First-principles data

Formula, Space group, Case, Theory, Remark, Result
BaSrCa2Sb2O, Imm2, -, HSE06, -, bulk modulus B0 38 GPa
MgNiO3, R-3, "(0001) facet, 9.0 Å film", rVV10, -, ionisation energy 7.55 eV
Zr3RhPd2Al3, P-62m, "(10-10) facet, 18.5 Å film", HSE06, -, calculated band gap 0.00 eV
Cs2Rb2Ag2PAs, Pm, -, AM05, doubtful: it includes the strain energy of another functional's geometry, formation energy referenced to the Amm2 phases of Cs4Ag2PAs and Rb4Ag2PAs 2.293 meV/atom
TiV2N, P4/nmm, "(100) facet, 9.0 Å film", HSE06, -, electronic DOS in a window of about ±0.2 eV centered on the Fermi energy 0.492 states/eV per atom
BaPdP, P2_13, "neutral Pd-on-P antisite, 24-atom cell, from the pure elements", PBEsol, -, E_f 2.10 eV
silver selenide (Ag2Se), Pnma, "(010) facet, 9.6 Å film", PBEsol+D3(BJ), -, ionisation energy 5.29 eV
W2S3Se, Pc, "sheet, 2 layers", HSE06+D3, doubtful, ionisation energy 5.22 eV
La2Ir2Cu, C2/m, "neutral Cu-on-Ir antisite, 30-atom cell", PBEsol, doubtful: it relaxed to a cell whose proportions differ from the given one's by over 8%, electronic DOS in a window of about ±0.4 eV centered on the Fermi energy 0.646 states/eV per atom
Sc3BiS6, P2_1/m, -, PBEsol, -, orientationally averaged effective hole mass (harmonic average) 0.702 mₑ
Sc5SiSe4S, C2/m, -, r²SCAN, -, mean atomic volume 21.6 Å³/atom
ordered ZnS0.5Se0.5, Cm, "neutral S vacancy (site 2 of 3), 36-atom cell, from the pure elements", PET-OMAD-S (machine-learned potential), -, E_f 3.63 eV
MoMn2Al, Fm-3m, "(110) surface, 4.1 Å film", PBEsol+SOC, doubtful, electronic DOS in a window of about ±0.2 eV centered on the Fermi energy 1.093 states/eV per atom; maximum site-projected spin moment 3.055 μ_B; largest magnitude of the atomic orbital moment μL 0.017 μ_B
Ti3TaAl8, Amm2, "Nb substitutional on Ti (site 1 of 3), 1 in 9", r²SCAN, -, electronic DOS in a window of about ±0.4 eV centered on the Fermi energy 0.396 states/eV per atom
Ca8As5S, I-4, "neutral Ca vacancy (site 1 of 2), 28-atom cell", r²SCAN, -, electronic DOS in a window of about ±0.4 eV centered on the Fermi energy 0.011 states/eV per atom
ZrTiS2Se2, P2/m, -, rev-vdW-DF2, -, electronic DOS in a window of about ±0.4 eV centered on the Fermi energy 0.223 states/eV per atom
Zn6S2Se3Te, Cm, "neutral S-on-Se antisite (site 2 of 3), 36-atom cell", HSE06, -, calculated maximum gap around the Fermi energy 2.087 eV; calculated electronic gap between occupied and empty levels 2.087 eV
Sc5ZrRu6, Immm, "(001) surface, 20.2 Å film", HSE06, -, electronic DOS in a window of about ±0.2 eV centered on the Fermi energy 0.466 states/eV per atom
NbO2, Cmcm, -, r²SCAN, doubtful: two programs disagree under PBEsol, c lattice constant 5.768 Å
SrAuO2, C2/m, "neutral O vacancy (5-fold site), 24-atom cell, from the pure elements", SevenNet-0 (machine-learned potential), -, E_f 2.29 eV
GaAl2N3, P31m, "neutral Al vacancy (site 2 of 2), 36-atom cell", vdW-DF-cx, -, total spin magnetic moment of the cell 3 μ_B; maximum site-projected spin moment 0.636 μ_B
CsNa2CuO2, I4/mmm, "neutral Na vacancy, 30-atom cell", PBEsol, -, total spin magnetic moment of the cell 1 μ_B; maximum site-projected spin moment 0.094 μ_B
NiCu3Al2, P3m1, "Zn substitutional on Al (site 1 of 4), 25% Zn", PBEsol, "doubtful: the cells may be in different spin or electronic states, so their differences needn't come from the stated change", electronic DOS in a window of about ±0.4 eV centered on the Fermi energy 0.512 states/eV per atom; total spin magnetic moment of the cell 0.162 μ_B
La2Rh3Au, R-3m, "Ag substitutional on Rh, 1 in 12", WC, -, electronic DOS in a window of about ±0.4 eV centered on the Fermi energy 0.674 states/eV per atom